formula, space group, case, theory, result
Rb2CaSnTe4, "I-42m, No. 121", -, PET-OMAD-S+D3(BJ) (machine-learned potential), "C44 11.25 GPa; Poisson's ratio (Voigt–Reuss–Hill average) 0.280; polycrystalline longitudinal sound velocity 2.823 km s⁻¹; speed of sound (shear waves, polycrystal) 1.560 km s⁻¹; Debye temperature (elastic) 161.0 K"
β-tin selenide, "Cmcm, No. 63", -1% uniaxial strain along [001], rev-vdW-DF2, strain energy E_s 0.477 meV per atom; uniaxial stress σ (positive in tension) -0.552 GPa
Rb2CdGeSe4, "I-4, No. 82", +1.5% shear strain between [100] and [001], r2SCAN meta-GGA, directionally averaged hole effective mass (harmonic mean) 0.805 mₑ; strain energy E_s 0.210 meV per atom; tangential stress 0.146 GPa
Gd3TiO, P-4m2, on the lattice of Gd3ZrO, PBEsol+DMFT, maximum long-time d-shell magnetic moment in the paramagnetic phase 0.669 μB; maximum short-time (τ = 0) d-shell moment 1.771 μB; quasiparticle mass renormalisation 1.331